Compound & Space group & System & Functional & Remark & Result \\
\hline
tetragonal Co$_2$PtNi$_5$ & P4/mmm & - & r²SCAN & - & net magnetization 1.00 μ_B/atom \\
rhombohedral CuAlTi$_2$O$_6$ & R3 & (0001)-plane biaxial strain: -1.5% & AM05+U & doubtful & directionally averaged hole effective mass (harmonic mean) 4.750 m_e \\
WMoS2Te2 & P-6m2 & +2.25% shear strain between [11-20] and [0001] & LDA & - & strain energy E$_s$ 0.740 meV per atom; shear component of the stress tensor 0.509 GPa \\
cubic BaSrCrBiSe$_6$ & F$\bar{4}$3m & - & PBEsol & - & average DOS within approximately ±0.2 eV of the Fermi level 0.870 states/eV per atom; spin polarisation near the Fermi level 46.70 %; highest spin magnetic moment among all atomic sites 2.401 μ_B \\
monoclinic ordered HfS$_{0.25}$Se$_{1.75}$ & Cm & (100)-plane biaxial strain: -1.2% & PBE & doubtful: the gap is so narrow that the bands may be crossed or inverted & computed direct band gap 0.173 eV \\
cubic ordered Ge$_{2.5}$Si$_{0.5}$N$_4$ & F$\bar{4}$3m & - & GLLB-SC & - & conduction-band effective mass 0.39 m_e \\
tetragonal Fe$_2$CoCu & I4/mmm & - & PET-OMat-S (machine-learned potential) & - & B$_0$ 157 GPa \\
monoclinic Ru$_3$RhCo$_2$Al$_6$ & Cm & (001)-plane biaxial strain: -2.4% & PBEsol & - & strain energy E$_s$ 21.51 meV per atom; ⟨σ$_∥$⟩ (tension positive) -11.69 GPa \\
Pb3Sn2Se2Te3 & I4mm & - & r²SCAN & - & computed electronic band gap 0.29 eV \\
orthorhombic Cd$_5$Al$_3$ & Amm2 & (001)-plane biaxial strain: -1% & PBEsol & - & average DOS within approximately ±0.2 eV of the Fermi level 0.355 states/eV per atom; strain energy E$_s$ 1.849 meV per atom; ⟨σ$_∥$⟩ (tension positive) -1.232 GPa \\
Bi3Se4 & R-3m & -0.8% uniaxial strain along [1-100] & r2SCAN+rVV10 & - & average DOS within approximately ±0.2 eV of the Fermi level 0.368 states/eV per atom; uniaxial stress σ (positive in tension) 0.179 GPa \\
cubic LiAg$_2$Ge & Fm$\bar{3}$m & - & PW91 & - & formation enthalpy -0.17 eV/atom \\
orthorhombic titanium monosilicide & Cmmm & - & LDA & - & average DOS within approximately ±0.2 eV of the Fermi level 0.522 states/eV per atom \\
hexagonal HfZn$_3$ & P6$_3$/mmc & - & LDA (VWN) & - & average DOS within approximately ±0.2 eV of the Fermi level 0.409 states/eV per atom \\
orthorhombic CoZn$_2$Te$_3$ & Imm2 & - & PBE & - & computed electronic band gap 0.00 eV \\
trigonal Ge$_2$SbAuTe$_5$ & P3m1 & +2% biaxial strain in (0001), no Poisson relaxation & rev-vdW-DF2 & - & mean nearest-neighbour distance 2.975 Å; distance from germanium to the closest atom in its first coordination shell 2.988 Å; maximum distance from Ge to its first-shell neighbors 3.054 Å \\
HfZrS$_2$Se$_2$ & - & 2D sheet, both in-plane lattice constants changed by +3% & PBE & - & mean nearest-neighbour distance 2.621 Å; thickness t measured between outermost atomic centres 2.928 Å; distance from selenium to the closest atom in its first coordination shell 2.709 Å; maximum distance from Se to its first-shell neighbors 2.739 Å \\
SnSi5C6 & P3m1 & - & PBEsol & - & computed electronic band gap 0.66 eV \\
cubic Cs$_3$CoF$_6$ & Fm$\bar{3}$m & - & PBE & not the ground state & atomic volume 22.0 Å^3/atom \\
Bi$_3$SbTe$_6$ & - & 2D sheet, both in-plane lattice constants changed by +1% & HSE06@PBE & - & electron affinity 4.27 eV \\
GaAlSb2 & P3m1 & - & PET-OMat-S+D3(BJ) (machine-learned potential) & without LO-TO splitting & ω$_{max}$(Γ) 318 cm⁻¹ \\
orthorhombic ordered W$_{0.375}$Mo$_{0.625}$N & Pmm2 & ordered, space group Pmm2, 44% unlike pairs & AM05 & doubtful: it includes the strain energy of another functional's geometry & formation enthalpy -0.64 eV/atom \\
monoclinic MnFe$_2$Co & C2/m & [100] axis strained uniaxially by -3.6% & PBE & - & maximum distance from Mn to its first-shell neighbors 2.481 Å; average strain perpendicular to the loading direction 1.023 % \\
trigonal Cd$_4$GeSiO$_8$ & P3m1 & - & SevenNet-l3i5 (machine-learned potential) & - & Voigt–Reuss–Hill shear modulus 21.87 GPa; Hill-averaged Young's modulus 60.88 GPa; elastic stiffness coefficient c$_{11}$ 101.2 GPa; elastic stiffness coefficient c$_{12}$ 79.90 GPa; elastic stiffness coefficient c$_{13}$ 77.22 GPa; elastic stiffness coefficient c$_{33}$ 214.5 GPa \\
PtNiRuSi6 & Imm2 & - & PET-OMat-S (machine-learned potential) & - & atomic volume 14.9 Å^3/atom \\
trigonal ScCu$_2$InO$_4$ & P$\bar{3}$m1 & (0001)-plane biaxial strain: +2% & PBE & - & atomic volume 14.2 Å^3/atom \\
CuAu-ordered Al$_{0.5}$Ga$_{0.5}$As & P$\bar{4}$m2 & - & HSE06@PBE & - & computed electronic band gap 1.88 eV \\
Ba4SrZr5O15 & Cmmm & - & rigid-ion Morse (force field) & without LO-TO splitting & ω$_{max}$(Γ) 892 cm⁻¹ \\
orthorhombic In$_3$AuP$_4$ & Pmmm & - & PBEsol & - & atomic volume 20.3 Å^3/atom \\
cubic sodium tungstate & Fd$\bar{3}$m & +2.4% biaxial strain in (001), no Poisson relaxation & LDA & - & directionally averaged hole effective mass (harmonic mean) 4.213 m_e \\
tetragonal RbKHgO$_2$ & I4mm & [001] axis strained uniaxially by -2.4% & PBE0@PBE & - & computed direct band gap 4.375 eV \\
tetragonal ordered CdSe$_{0.8}$Te$_{0.2}$ & I$\bar{4}$m2 & - & revPBE+D3(BJ) & - & atomic volume 29.6 Å^3/atom \\